| Compound | Case | Theory | Remark | Result |
|---|---|---|---|---|
| H as an interstitial at the interface of Si0.75Ge0.25 on Si(110) | 0.6×10¹⁴ per cm² | r2SCAN | the alloy is an ordered stand-in | segregation energy (from the interior of Si) -0.01 eV; segregation energy (from the interior of Si0.75Ge0.25) -0.01 eV |
| Sc-for-Mo substitution at the MoSi2/Si interface, MoSi2(110) ∥ Si(001) | impurity sheet density 0.56×10¹⁴ cm⁻² | r2SCAN | another sort of site lies lower; a nearly equal site gives another shift; an idealized interface; this method failed its lab check | segregation energy (from the interior of MoSi2) -1.07 eV; shift of the electron barrier (doped less clean) -0.05 eV |
| interstitial H at the Au(001)/GaAs(001) interface | impurity sheet density 1.56×10¹⁴ cm⁻² | HSE06 | a lone dopant may differ; an idealized interface; the same calculation in r2SCAN failed its lab check on Si and Ge | segregation energy (from the interior of GaAs) -1.65 eV; segregation energy (from the interior of Au) -0.52 eV; partition energy (inside Au less inside GaAs) -1.14 eV |
| Al substituting for Ge or Si at the Si0.5Ge0.5/Si(110) heterointerface | impurity sheet density 0.6×10¹⁴ cm⁻² | r2SCAN | the alloy is an ordered stand-in | segregation energy (from the interior of Si) -0.28 eV; segregation energy (from the interior of Si0.5Ge0.5) 0.03 eV |
| Ge in place of Si at the interface of NiSi(001) on Si(001) | 1.12×10¹⁴ per cm² | r2SCAN | the contact is strongly strained; an idealized interface; this method failed its lab check | segregation energy (from the interior of Si) -0.06 eV; segregation energy (from the interior of NiSi) -0.49 eV; partition energy (inside NiSi less inside Si) 0.43 eV |
| Sb-on-Ge or Sb-on-Si substitutional defect at the interface of SiO2 on (001) Si0.5Ge0.5 | impurity sheet density 1.62×10¹⁴ cm⁻² | r2SCAN | a nearly equal site gives another shift; an idealized interface; this method failed its lab check | segregation energy (from the interior of Si0.5Ge0.5) 0.12 eV |
| interfacial Cl interstitial, TiSi(010) on Si(110) | impurity sheet density 1.59×10¹⁴ cm⁻² | HSE06 | another sort of site lies lower; the contact is strongly strained; this method puts another site lower; a lone dopant may differ; an idealized interface; the same calculation in r2SCAN failed its lab check | segregation energy (from the interior of Si) -2.19 eV; segregation energy (from the interior of TiSi) -4.46 eV; partition energy (inside TiSi less inside Si) 2.27 eV |
| interstitial sodium impurity at the film-substrate interface of Si0.5Ge0.5 on Ge(001) | impurity sheet density 1.55×10¹⁴ cm⁻² | HSE06 | the alloy is an ordered stand-in | segregation energy (from the interior of Ge) -0.06 eV; segregation energy (from the interior of Si0.5Ge0.5) -0.02 eV; partition energy (inside Si0.5Ge0.5 less inside Ge) -0.03 eV |
| Ge in place of Si at the interface of TaSi2(10-10) on Si(001) | 1.12×10¹⁴ per cm² | HSE06 | the contact is strongly strained; an idealized interface; the same calculation in r2SCAN failed its lab check | segregation energy (from the interior of Si) -0.06 eV; segregation energy (from the interior of TaSi2) -0.60 eV; partition energy (inside TaSi2 less inside Si) 0.54 eV |
| Bi in place of Si at the interface of NiSi(101) on Si(111) | 0.97×10¹⁴ per cm² | r2SCAN | an idealized interface; this method failed its lab check | segregation energy (from the interior of Si) -0.99 eV; segregation energy (from the interior of NiSi) -1.90 eV; shift of the electron barrier (doped less clean) 0.00 eV |
| Sn-on-Ge or Sn-on-Si substitutional defect at the interface of SiO2 on (001) Si0.75Ge0.25 | impurity sheet density 1.66×10¹⁴ cm⁻² | r2SCAN | an idealized interface; this method failed its lab check | segregation energy (from the interior of Si0.75Ge0.25) -0.12 eV; potential step from the dopant (rise of SiO2's bands against Si0.75Ge0.25's) -0.01 eV |
| gold contact on InP, Au(001)/InP(001), with magnesium on the indium site at the interface | impurity sheet density 0.72×10¹⁴ cm⁻² | r2SCAN | the reference site may not be converged; an idealized interface; this method failed its lab check on Si and Ge | segregation energy (from the interior of InP) -0.56 eV |
| Be substituting for Ga at the HfN(111)/GaN(0001) interface | impurity sheet density 2.85×10¹⁴ cm⁻² | HSE06 | another sort of site lies lower; the reference site may not be converged; a lone dopant may differ; an idealized interface; the same calculation in r2SCAN failed its lab check on Si and Ge | segregation energy (from the interior of GaN) -1.53 eV |
| sodium in an interstitial site at the Si(001)/SiO2 interface, abrupt-interface model | impurity sheet density 0.42×10¹⁴ cm⁻² | r2SCAN | an idealized interface; this method failed its lab check | segregation energy (from the interior of Si) -2.52 eV |
| platinum replacing titanium at the interface of TiC(111) with 4H-SiC(0001) | impurity sheet density 3.05×10¹⁴ cm⁻² | HSE06 | a lone dopant may differ; an idealized interface; the same calculation in r2SCAN failed its lab check on Si and Ge | segregation energy (from the interior of TiC) -2.08 eV; shift of the electron barrier (doped less clean) -0.47 eV |
| Ga-doped WSi2(110)/Si(001) interface (Ga on Si site) | impurity sheet density 1.12×10¹⁴ cm⁻² | HSE06 | an idealized interface; the same calculation in r2SCAN failed its lab check | segregation energy (from the interior of Si) -1.36 eV; segregation energy (from the interior of WSi2) -0.95 eV; partition energy (inside WSi2 less inside Si) -0.41 eV; shift of the electron barrier (doped less clean) -0.07 eV |